Computed values

LaCu₂O₄ (I4₁/a)
functional: PBEsol
crystallographic density Dx: 6.62 g/cm³
total density of states (TDOS) at EF: 0.24 per eV per atom

Hf₃Ir₂Pt₇ (P4/mmm)
functional: r²SCAN
crystallographic density Dx: 19.91 g/cm³
E_compound − E_competing phases: 5 meV atom⁻¹
E_coh per atom: 7.17 eV atom⁻¹
total density of states (TDOS) at EF: 0.52 per eV per atom

BaFeTeO₆ (C2)
functional: r2SCAN+U
crystallographic density Dx: 5.15 g/cm³
E_compound − E_competing phases: 13 meV atom⁻¹

Ba2RhH5 (P4/nmm)
functional: r²SCAN
crystallographic density Dx: 4.90 g/cm³
E_compound − E_competing phases: 0 meV atom⁻¹
E_coh per atom: 3.29 eV atom⁻¹

Cr₅O₁₂ (Pbcn)
functional: r2SCAN+U
crystallographic density Dx: 3.71 g/cm³
E_compound − E_competing phases: 15 meV atom⁻¹

Ruddlesden-Popper Sr₃Fe₂O₆ (I4/mmm)
functional: r²SCAN
crystallographic density Dx: 5.18 g/cm³
E_compound − E_competing phases: -25 meV atom⁻¹
E_coh per atom: 5.41 eV atom⁻¹

Ni₆BP₂ (P-6)
functional: r²SCAN
crystallographic density Dx: 7.74 g/cm³
E_compound − E_competing phases: 46 meV atom⁻¹
E_coh per atom: 4.97 eV atom⁻¹
total density of states (TDOS) at EF: 0.23 per eV per atom

CoReCl₆ (P312)
functional: r2SCAN+U+rVV10
crystallographic density Dx: 4.09 g/cm³